First-principles data

one Ca atom on a substrate-free GaSe single layer with an isolated Se vacancy in the uppermost Se plane, deposited from above, final relaxed position by r²SCAN+rVV10 -> electrons lost by Ca according to Bader charge analysis 1.47 e, μ_Ca (Hirshfeld) 0.00 μB, total spin magnetic moment 0 μB, nearest-neighbor Ca–Se distance 2.69 Å, nearest-neighbor Ca–Ga distance 2.90 Å
interstitial Ca solute atom in hydrogen-containing amorphous silicon nitride (SiN:H, 20% H), 0 charge state, average over supercells by r2SCAN meta-GGA (remark: the glass is a bond-switching model; the guest binds to a flaw of the glass in some cells) -> Bader atomic charge of Ca at the migration starting point 1.58 e, net spin moment at the initial site of the migration path 0 μB, distance from Ca to its nearest atom at the start of migration 2.26 Å, elastic strain energy of the glass network at the start of migration 5.12 eV
Ca adatom on a free-standing 1H-NbS2 monolayer with a V_S2 column vacancy (top and bottom S of the same column missing), as adsorbed by rev-vdW-DF2 -> electrons lost by Ca according to Bader charge analysis 1.42 e, μ_Ca (Hirshfeld) 0.00 μB, total spin magnetic moment 0 μB, nearest-neighbor Ca–S distance 2.69 Å, nearest-neighbor Ca–Nb distance 3.22 Å
Ca_i in amorphous SiO2, net charge 0, mean of per-cell minimum-energy sites by r2SCAN meta-GGA (remark: a learned potential made the glass) -> electrons lost by Ca according to Bader charge analysis 1.61 e, total spin magnetic moment 0 μB
extra Ca atom in organosilicate low-k glass (SiCOH) with one methyl group bonded to each Si, net charge 0, mean of per-cell minimum-energy sites by r2SCAN meta-GGA (remark: the glass is a bond-switching model) -> electrons lost by Ca according to Bader charge analysis 1.63 e, total spin magnetic moment 0 μB
one calcium atom on a suspended hexagonal BN single layer with one nitrogen monovacancy, adsorbed state for incidence from below by r²SCAN+rVV10 -> electrons lost by Ca according to Bader charge analysis 0.87 e, μ_Ca (Hirshfeld) 0.78 μB, total spin magnetic moment 1 μB, nearest-neighbor Ca–B distance 2.57 Å, nearest-neighbor Ca–N distance 2.62 Å
Ag (space group No. 225), Ca on Ag's site at the intrinsic stacking fault on (111) by r²SCAN (VASP) -> Bader charge on Ca at the site closest to the fault plane 1.4 e, minimum Ca–Ag separation for the site nearest the fault plane 2.971 Å, off-site shift Δr(Ca) at the site closest to the fault 0.00 Å, Q_Bader(Ca), far from the fault 1.4 e, smallest calcium–silver separation well away from the fault 2.969 Å, off-center displacement of Ca far from the fault 0.00 Å
ZnO (space group No. 186), Ca on Zn's site at the I2 stacking fault on (0001), q = 0 by r2SCAN meta-GGA -> Bader charge on Ca at the site closest to the fault plane 1.53 e, d_NN(Ca), site closest to fault plane 2.186 Å, Q_Bader(Ca), far from the fault 1.54 e, shortest interatomic distance to Ca at a site far from the fault 2.184 Å, V_rel (far from the fault) 8.7 Å³
CaF2 (space group Fm-3m), O on F's site next to O on F's site, charge 0 by r2SCAN meta-GGA -> mean Bader charge on 2 Ca atoms at 2.1 Å from the defect centre 1.65 e, mean Bader charge on 8 F atoms at 3.1 Å from the defect centre -0.85 e, mean Bader charge on 2 Ca atoms at 3.2 Å from the defect centre 1.69 e, mean Bader charge on 2 Ca atoms at 3.3 Å from the defect centre 1.69 e, mean Bader charge on 2 F atoms at 3.9 Å from the defect centre -0.85 e
Ca single atom on defective free-standing 1H-MoS2 monolayer with one missing Mo atom, as adsorbed by r²SCAN+rVV10 -> electrons lost by Ca according to Bader charge analysis 1.51 e, μ_Ca (Hirshfeld) 0.00 μB, total spin magnetic moment 0 μB, nearest-neighbor Ca–S distance 2.56 Å
one Ca atom on free-standing graphene with a 21.8° tilt boundary of pentagons and heptagons, where it lands by r²SCAN+rVV10 -> electrons lost by Ca according to Bader charge analysis 1.46 e, μ_Ca (Hirshfeld) 0.00 μB, total spin magnetic moment 0 μB, nearest-neighbor Ca–C distance 2.46 Å
GaN (space group No. 186), Ca on Ga's site at the I1 stacking fault on (0001), q = -1 by r2SCAN meta-GGA -> Bader charge on Ca at the site closest to the fault plane 1.44 e, d_NN(Ca), site closest to fault plane 2.215 Å, Q_Bader(Ca), far from the fault 1.44 e, shortest interatomic distance to Ca at a site far from the fault 2.215 Å